Computed values

adsorbate-free Ta(110), reaction Me* → CH2* + H* (ligand's decomposition on a metal; following CH4 → Me* + H), periodic surface cell, 1.23 nm²
functional: r2SCAN+rVV10
remark: not checked against measurements
reaction energy, E(products) − E(reactants): -0.78 eV
reaction energy for forming the product at the most favourable site found: -1.03 eV

Si–N bond cleavage by H3PO4 together with H3O⁺ in the silicon nitride cluster model SiF3-N(SiH3)2 in aqueous solution, associative mechanism, 3 additional explicit waters, preformed etchant complex at 1 mol/L
functional: ωB97M-V/C-PCM//B3LYP-D4
remark: this method missed its lab check
free energy of the product complex with respect to the isolated reactants at 25 °C: 17.5 kJ/mol

ordered GeSe0.25S0.75 (space group P-1, #2), Be at the Ge position, ordered compound, not a random alloy, Wyckoff site 2i, 3 × S at d_avg = 2.44 Å
functional: DD-RSH-CAM
remark: this charge state isn't settled
distance between Be and its nearest neighbor S in the 0 charge state: 2.01 Å
distance of the Be atom from the lattice site, charge 0: 0.96 Å
distance between Be and its nearest neighbor S in the -2 charge state: 2.11 Å
distance of the Be atom from the lattice site, charge -2: 0.45 Å

amorphous indium gallium zinc oxide with an atomic ratio of In:Ga:Zn = 3:1:1, O atom (bonded to 3 In and 1 Zn; 3.05 Å from the defect) at an O vacancy holding two H (charge +2; as one H on metal and a hydroxyl; the missing O was bonded to 1 In and 2 Ga; nearest metals Ga at 1.9 Å, Ga at 2.2 Å, In at 2.8 Å, In at 3.4 Å and In at 3.5 Å)
functional: r2SCAN
remark: such values missed their lab check; a learned potential made the glass
electric quadrupole coupling constant C_Q of the O-17 nucleus: 3.72 MHz
asymmetry parameter η of the electric field gradient tensor: 0.13

InGaZnO4 (amorphous, surface OH: 6.9 nm⁻²), band of the O-H stretch of weakly hydrogen-bonded OH bonded to Ga and In (one mode per cell) at the reacting site after the step O-H* + Si2Cl6 → O-Si(SiCl3)Cl2* + HCl (SiCl3 = trichlorosilyl), supercell cross-section 1.2 nm²
functional: rev-vdW-DF2
remark: not checked against measurements; one small patch, and a learned potential made the glass; the product may have lower forms
IIR per cell (E ⊥ surface): 47 km/mol

Zr-O bond breaking by H2O2(aq), without O-O scission, in ZrO2 modeled as a ZrF3-OZr(OH)3 cluster, 3 additional explicit water molecules, 1 M etchant, pathway in which the metal first binds the incoming group
functional: ωB97M-V/SMD//B3LYP-D4
remark: this method missed its lab check; includes the metal's uptake of water; the metal may hold too few waters; forms with a further bridge, which can be much lower, were left out
ΔG(TS4) vs. separated reactants (Zr–O cleavage, 25 °C): -69.4 kJ/mol

diamond-cubic germanium (space group Fd-3m, #227), substitutional Cu, at the measured lattice, charge -1, spin 1, about C3v symmetry, nucleus: Ge with 4 Ge at 2.45 to 2.46 Å, 3.96 Å from the atom with the most spin, mean of 6 alike
functional: HSE06
remark: the ground state is unsure; probably depends on the cell's size; sensitive to the k-mesh
N↑ − N↓ in the atom's Voronoi cell: 0.044 electrons
Ns↑ − Ns↓ in the atom's PAW sphere: 0.002 electrons
PAW-sphere p spin population of the atom: 0.023 electrons
d contribution to the site's PAW-sphere spin magnetisation: 0.003 electrons

single Pd adatom at a square-microfacet (A-type) step on the Os(0001) surface
functional: transition-state theory on PBEsol with r2SCAN+rVV10's prefactor
remark: the same calculation in r2SCAN+rVV10 missed its lab check on barriers
hop frequency per pathway on the terrace at 25 °C: 1.6e+08 s⁻¹
hop frequency per pathway on the terrace at 100 °C: 1.1e+09 s⁻¹
hop frequency per pathway on the terrace at 250 °C: 9.4e+09 s⁻¹
hop frequency per pathway on the terrace at 400 °C: 3.1e+10 s⁻¹

zinc-blende ZnS, S vacancy, spin state with total moment 0 μB for defect charge 0 and 1 μB for defect charge -1
functional: HISS
remark: from an extrapolated curve; such barriers missed their lab check, and real ones can be far lower
Marcus barrier height for electron trapping at the defect with charge 0: 0.06 eV
hole capture barrier from Marcus theory (initial charge state -1): 1.95 eV

second intermediate in the aqueous cleavage of the Si-O bond of Si(CH3)2(OH)-OSi(OH)3 (a cluster model of a low-k organosilicate) by HF with H3PO4, 3 further explicit waters, etchant at 1 mol/L, its parts already together, associative path; at this point: adduct
functional: B3LYP-D4/C-PCM
Si–O(leaving group) distance: 1.882 Å
new Si–F bond length: 1.814 Å
angle between the newly formed bond and the leaving-group bond: 169 °

hydrogen impurity at the Σ5 (210)[001] symmetric tilt boundary in fcc aluminum, solute coverage 1.12 atoms/nm²
functional: r2SCAN
remark: this method missed its lab check
minimum segregation energy over all sites, relative to the most stable bulk Al site (negative if bound): -0.36 eV

the gas-phase insertion RhCl3 + SiF2 → Rh(SiClF2)Cl2
functional: ωB97X-D3(BJ)
remark: a ground state's spin is unsure
length of the first reactant's rhodium–chlorine bond undergoing reaction: 2.16 Å
MBO of the reacting Rh–Cl bond in reactant 1: 1.09
atomic charge of Rh in the first reactant from Hirshfeld population analysis: 0.47 e

Zn(C2H5)2* → Zn(C2H5)* + C2H5* on Ru(0001) precovered with 15.7 Zn atoms/nm², cell cross-section 1.02 nm^2
functional: harmonic transition-state theory on rev-vdW-DF2
remark: this method missed its lab check on clean surfaces' barriers; may be too fast, as any rise to the separated fragments isn't counted
log10 of the rate constant of the forward reaction in s⁻¹ at 200 °C: 10.5
log10 of the rate constant of the forward reaction in s⁻¹ at 300 °C: 10.7
log10 of the rate constant of the forward reaction in s⁻¹ at 400 °C: 10.9
base-10 logarithm of the reactive sticking coefficient at 300 °C: -1.4

the gas-phase abstraction NiCl2 + GeH3 → NiCl + GeH3Cl
functional: CCSD(T)//ωB97X-D3(BJ)
remark: the same calculation in ωB97M-V missed its lab check on activation energies; its basis overbinds saddles with such heavy atoms, so the barrier is probably too low
relative enthalpy of the transition state at 298 K, doublet path, step 1/2, versus separated reactants: -166.7 kJ/mol

monoclinic HfO2 (space group P21/c), Si on Hf's site next to Ta on Hf's site, in its lowest form at each charge
functional: DD-r2SCAN
remark: the supercell may bias an open shell's anisotropy; not checked against measurements
dE_f/dε for biaxial strain in the (001) plane, tension positive, q = 0: 108 meV/%
strain derivative of the defect formation energy under uniaxial tension along [100], charge state 0: -27 meV/%

substitutional In on the W site in amorphous W2C, unweighted average over sites
functional: PBEsol on r2SCAN geometries
remark: not checked against measurements; a learned potential made the glass
E_sub with μ_In and μ_W set to the bulk elements: 1.92 eV

gas-phase Pt(NH2)(CH3COCHCOCH3) → Pt(NH2) + CH3COCHCOCH3, acac: acetylacetonato
functional: PBE0-D3(BJ)//ωB97X-D3(BJ)
remark: not checked against measurements
bond dissociation energy (BDE) at 0 K: 3.53 eV

amorphous In-Zn oxide (In:Zn = 5:1), O atom (bonded to 3 In and 1 Zn; 3.47 Å from the defect) at two interstitial H from a split H2 (charge 0; as one H on metal and a hydroxyl; the metals nearest to either H are In at 1.8 Å, Zn at 2.3 Å, Zn at 2.4 Å, In at 2.8 Å and In at 2.8 Å)
functional: HSE06 on r2SCAN geometries
remark: such values missed their lab check; a learned potential made the glass; the sign means little, as η is near 1
electric quadrupole coupling constant C_Q of the O-17 nucleus: 1.48 MHz

amorphous oxide of In and Ga in the atomic ratio 2:1, O atom (bonded to 3 In and 1 Ga; 2.82 Å from the defect) at an O vacancy (charge +2; the missing O was bonded to 1 In and 2 Ga; nearest metals Ga at 2.6 Å, In at 2.7 Å, In at 2.9 Å, Ga at 2.9 Å and Ga at 3.5 Å)
functional: HSE06 on r2SCAN geometries
remark: such values missed their lab check; a learned potential made the glass; includes a lasting rearrangement of the glass
electric quadrupole coupling constant C_Q of the O-17 nucleus: 3.66 MHz

amorphous oxide of Ga and Zn in the atomic ratio 1:2, O atom (neighbours Ga at 1.83 Å (which has 4 O), Ga at 1.87 Å (4 O), Zn at 2.03 Å (4 O)), pristine structure from quench run 6, 1 eV line broadening, absolute energy scale set by the measured peak of ZnO
functional: r2SCAN with a full core hole
remark: not checked against measurements; a learned potential made the glass
X-ray absorption cross-section σ at O K-edge peak 1 of 3: 1.35 Mb
cross section at the 2nd of 3 maxima in the O K-edge NEXAFS: 0.62 Mb
O K-edge absorption cross section at the 3rd of 3 peaks: 0.42 Mb

Si0.5Ge0.5(100) with dimer Si sites terminated by OH and dimer Ge sites by H, in a side-to-side alternating pattern along the row, reaction O-H* + Si2Cl6 → O-Si(SiCl3)Cl2* + HCl (first ligand exchange; SiCl3 = trichlorosilyl), periodic surface cell, 1.22 nm²
functional: transition-state theory on rev-vdW-DF2//r2SCAN+rVV10
remark: r2SCAN+rVV10 missed its lab check on barriers; one random arrangement of the alloy
log10 of the rate constant in s⁻¹ from the adsorbed state at 300 °C: 7.5
log10 of the rate constant in s⁻¹ from the adsorbed state at 400 °C: 8.1

adsorbate-free Cu(111), surface Cu atom (bonded to 9 Cu, and to C of the adsorbate; 0.1 Å above the adsorbate-free surface's top heavy atom; one of 3 alike) beside intact adsorbed ScCp3, adsorbed at a surface density of 1.14 × 10¹⁴ per cm²
functional: RPBE ΔSCF on r2SCAN+rVV10 geometries
remark: its lab check passed, but had no case like this; partly dissociated, with a bond stretched by over 18%
Cu 2p3/2 binding energy (referenced to the Fermi level, calibrated to one measured line): 932.70 eV
Cu 2p3/2 core-level shift with respect to the substrate line: -0.11 eV

rhombohedral perovskite LAO, Sr at the La position, minimum-energy configuration at every charge state
functional: HSEsol
remark: not checked against measurements
trap level Et − Ev (0/-): 0.19 eV

zeta-niobium(V) oxide, La at the Nb position
functional: r2SCAN
Bader charge of the La atom in charge state +2: 2.25 e
Bader charge of the La atom in charge state +1: 2.24 e
Bader charge of the La atom in charge state 0: 2.24 e
Bader charge of the La atom in charge state -2: 2.20 e

wurtzite GaN (space group P63mc), Cd on Ga's site next to Mg on Ga's site, net spin 2 μB at charge 0 and 1 μB at charge -1
functional: r2SCAN
remark: such values missed their lab check
luminescence band width at 0 K for capture of an electron by the defect with charge 0: 0.28 eV

alpha-quartz SiO2 (space group P3221), Tc on Si's site, charge +1, spin 1, about C2 symmetry
functional: HSE06
summed spin population Σρ(O): 0.59 electrons
summed spin population Σρ(Si): 0.03 electrons
summed spin population Σρ(Tc): 1.38 electrons

Si3N4(0001) (β phase, NH2: 6.0 nm⁻², NH: 6.0 nm⁻²), Co atom (in C2CoNO3; bonded to N and 2 C, and to N of the surface) of the adsorbed product of the step Co(CO)3(NO) → Co(CO)2(NO)* + CO, adsorbed at a surface density of 0.67 × 10¹⁴ per cm²
functional: HSE06 ΔSCF on r2SCAN+rVV10 geometries
remark: not checked against measurements; the product may have lower forms; less sure, as electrons probably drifted into a level that the hole pulls down; less sure for a transition metal in a compound
Co 2p3/2 binding energy shift vs. gaseous Co(CO)3(NO) (reference Co bonded to N and 3 C): -2.99 eV

Al(CH3)Cl2 adsorbed on the Al/Cu-terminated (001) surface of η2-CuAl, indexed with b < c < a
functional: rev-vdW-DF2
shortest adsorbate-to-substrate Al–Cu bond distance: 2.38 Å
nearest-neighbour distance from adsorbate Al to surface Al: 3.05 Å
shortest adsorbate-to-substrate Cl–Al bond distance: 2.36 Å
Al–C bond length in the adsorbate: 1.96 Å
C–H bond length in the adsorbate: 1.10 Å
Al–Cl bond length in the adsorbate: 2.35 Å

monoclinic HfO2, space group P21/c, doped with thulium (12.5% of cation sites) and containing 3.12% compensating oxygen vacancies, no applied stress, one SQS realization with cell contents Hf28Tm4O62
functional: HSE06 on r2SCAN+rVV10 geometries
remark: not checked against measurements; 4f levels left out
calculated energy gap (counting any defect levels): 5.2 eV

gas-phase dissociative ionization e⁻ + AlMe2(dmp) → AlMe2 + dmp⁺ (rearranged) + 2 e⁻, dmp: 3-dimethylaminopropyl
functional: CCSD(T)//ωB97X-D3(BJ)
remark: not checked against measurements
0 K thermochemical threshold energy: 9.39 eV

ordered Mg0.75Cd0.25Te (space group P-43m, #215), K at the Cd position, chemically ordered alloy, elemental reservoirs (Δμi = 0 for all species)
functional: r2SCAN+rVV10 with HSE06 band edges
remark: not converged with the cell's size; not checked against measurements
formation energy for EF in the middle of the band gap: 0.19 eV
equilibrium charge state for a mid-gap Fermi level: -1 e

anatase (titania), Cr at the Ti position, charge 0, spin 1, about C2v symmetry, nucleus: Ti with 6 O at 1.86 to 2.04 Å, 3.02 Å from the atom with the most spin, mean of 2 alike
functional: DD-PBE0 on HSE06 geometries
remark: hardly checked against measurements for such a metal
isotropic part of the ⁴⁷Ti hyperfine tensor: -3.19 MHz
⁴⁷Ti anisotropic hyperfine coupling b (A∥ = a + 2b): -0.32 MHz